Calculations on F on O's site next to Si on La's site in hexagonal La2O3 (P-3m1) (charge 0, on the O site with 4 La at 2.37 to 2.45 Å) with r2SCAN (remark: such values missed their lab check, which had only other elements) yield an initial-state contribution to the La 3d XPS binding-energy shift from the pristine crystal, averaged over 2 atoms 3.4 Å from the defect centre of 0.14 eV, an initial-state La 3d BE shift vs. pristine bulk (one atom, 3.5 Å from defect center) of 0.13 eV, an initial-state contribution to the La 3d XPS binding-energy shift from the pristine crystal, averaged over 2 atoms 4.1 Å from the defect centre of 0.11 eV, an initial-state contribution to the La 3d XPS binding-energy shift from the pristine crystal, averaged over 2 atoms 4.6 Å from the defect centre of -0.04 eV and an initial-state contribution to the La 3d XPS binding-energy shift from the pristine crystal, averaged over 2 atoms 5.4 Å from the defect centre of -0.38 eV.
Calculations on F on O's site next to a vacancy of Al in rhombohedral LaAlO3 (R-3c) (charge -2) with r2SCAN (remark: such values missed their lab check, which had only other elements) yield an initial-state La 3d BE shift vs. pristine bulk (one atom, 2.7 Å from defect center) of -0.03 eV, an initial-state La 3d core-level shift (CLS, binding-energy scale) from the perfect lattice for one atom in the shell 2.8 Å from the defect center, ranked 3rd of the shell's 3 site classes by decreasing value of -0.29 eV, a lanthanum 3d initial-state chemical shift in binding energy, referenced to the perfect lattice, for the atom with the 2nd highest value among 3 distinct kinds lying 2.8 Å from the centre of the defect of -0.20 eV, a La 3d binding energy shift from the defect-free crystal in the initial-state approximation, for one atom 2.8 Å from the defect centre (highest value of 3 site types at this distance) of -0.13 eV, an initial-state Al 2p BE shift vs. pristine bulk (one atom, 2.9 Å from defect center) of 0.07 eV and an initial-state La 3d BE shift vs. pristine bulk (one atom, 3.7 Å from defect center) of -0.24 eV.